Computed values

DFT (r2SCAN) predicts that LaAg4Au (space group F-43m, no. 216) has a CIELAB lightness L* of 76, a CIELAB a* (+ red, − green) of 7, a CIELAB b* of -3 and a CIE 1976 a,b chroma of 8.

r2SCAN+U+rVV10 gives Cr3Cl5F (space group Cmmm) a magnetic moment of 0.00 Bohr magnetons per atom.

DFT (r2SCAN) predicts that AcNiGa2 (space group Cmmm) has a V_zz(Ac) of -7.62 ×10²¹ V/m², an Ac-site field-gradient asymmetry parameter of 0.73, a V_zz(Ni) of -3.76 ×10²¹ V/m², a Ni-site field-gradient asymmetry parameter of 0.36, a magnitude of the Ni quadrupole coupling constant of 14.7 MHz and a maximum nickel nuclear quadrupole resonance (NQR) frequency of 7.52 MHz.

DFT (r2SCAN) predicts that LaRh2Pd3 (space group Cmmm, no. 65) has an average atomic basin volume of lanthanum from Bader analysis of 20.4 Å3, an average atomic basin volume of rhodium from Bader analysis of 17.9 Å3 and an average atomic basin volume of palladium from Bader analysis of 17.1 Å3.

DFT (r2SCAN) predicts that PdAg2Au3 (space group P21/m) has a mean ε2 over 800–2500 nm (interband only, no Drude term) of 22.

DFT (r2SCAN) gives MgBeSi2P4 (space group I-4, no. 82) a V_zz(Mg) of 0.19 ×10²¹ V/m², a Mg-site field-gradient asymmetry parameter of 0.00, a magnitude of the Mg quadrupole coupling constant of 0.912 MHz, a maximum magnesium nuclear quadrupole resonance (NQR) frequency of 0.274 MHz, a V_zz(Be) of 0.13 ×10²¹ V/m² and a Be-site field-gradient asymmetry parameter of 0.00.

DFT (r2SCAN) predicts that La2NiPdSb2 (space group P-6m2) has a N_5d(E_F) of La in states/(eV·La atom) of 0.49, a N_4f(E_F) of La in states/(eV·La atom) of 0.032, a N_3d(E_F) of Ni in states/(eV·Ni atom) of 0.079, a N_4d(E_F) of Pd in states/(eV·Pd atom) of 0.063, a N_5s(E_F) of Sb in states/(eV·Sb atom) of 0.001 and a N_5p(E_F) of Sb in states/(eV·Sb atom) of 0.080.

DFT (r2SCAN) predicts that Pd3Pt4Sn (space group Pmma, no. 51) has a V_zz(Sn) of 3.14 ×10²¹ V/m² and a Sn-site field-gradient asymmetry parameter of 0.71.

r2SCAN+U+rVV10 predicts that Tl2MnBr4 (space group P21/m) has a Mn–Br nearest-neighbor distance of 2.48 Å and a Tl–Br nearest-neighbor distance of 3.27 Å.

DFT (r2SCAN) predicts that BaYNb6Cl18 (space group R3) has a cell volume per atom of 24.5 Å^3/atom.

r2SCAN+U+rVV10 gives CsKCo2Br8 (space group P-1, no. 2) an effective mass of electrons of 9.20 mₑ.

DFT (r2SCAN) gives SrPtCuGa5 (space group Imm2, no. 44) a compression modulus of 80 GPa.

hybrid DFT (HSE06) predicts that Li3Cr2US6 (space group C2/m, no. 12) has a theoretical min. direct gap of 0.56 eV.

r2SCAN+U gives ZnFeGe2O6 (space group C2/c) an electron m* at 4° relative to the a–b plane normal of 0.30 mₑ, an electron effective mass m_e* at 4° from a of 0.35 mₑ and an electron m* (∥ b) of 0.36 mₑ.

DFT (r2SCAN) predicts that Hf2ON2 (space group P1) has a binding energy per atom relative to free atoms (SOC included) of 7.35 eV atom⁻¹.

r2SCAN+rVV10 gives FrYPo2 (space group P6_3/mmc, no. 194) an electron effective mass in the ab plane of 0.45 mₑ and a c-axis electron effective mass of 0.57 mₑ.

DFT (r2SCAN) predicts that Zr2Pd2Ag2InAl (space group P-4m2, no. 115) has an interband part of Im ε(ω) at a photon energy of 3 eV of 11 and an interband part of Im ε(ω) at a photon energy of 5 eV of 12.

r2SCAN shifted to the HSE06 gap gives NaNpO3 (space group Cc, no. 9) a long-wavelength refractive index of 2.08, a high-frequency dielectric constant of 4.32, a n at 589 nm of 2.17, a Δn (long-wavelength limit) of 0.099, an optical birefringence at 589 nm of 0.113 and a reciprocal dispersive power of 12.

r2SCAN+rVV10 gives SbPoCl (space group P6_3mc, no. 186) a m_e* (DOS) of 0.12 mₑ, a CB effective density of states at 300 K of 1.1e+18 cm⁻³, a ΔE to next CB of 0.68 eV, a valence-band hole effective mass of 0.30 mₑ, a hole DOS effective mass of 0.30 mₑ and an effective DOS N_v (T = 300 K) of 4.2e+18 cm⁻³.

DFT (r2SCAN) predicts that ZrNiAs (space group Pnma, no. 62) has an electronic density of states at the Fermi level N(E_F) of 0.45 per eV per atom.

DFT (r2SCAN) gives K3NpZr2S6 (space group C2/m) a DOS(E_F) (with SOC) of 0.20 per eV per atom.

r2SCAN with spin–orbit coupling predicts that RbPb2P5O15 (space group Pc, no. 7) has a r2SCAN E_g w/ SOC of 4.39 eV.

hybrid DFT (HSE06) gives Rb2C2O4 (space group Pbam, no. 55) a theoretical min. direct gap of 4.69 eV and a theoretical E_g (with SOC) of 4.69 eV.

DFT (r2SCAN) gives CuMg30AlO32 (space group P4/mmm, no. 123) a m_e* (DOS) of 0.38 mₑ, a CB effective density of states at 300 K of 5.9e+18 cm⁻³, a ΔE to next CB of 2.24 eV, a hole DOS effective mass of 15 mₑ, an effective DOS N_v (T = 300 K) of 1.5e+21 cm⁻³ and a VB1–VB2 splitting of 0.60 eV.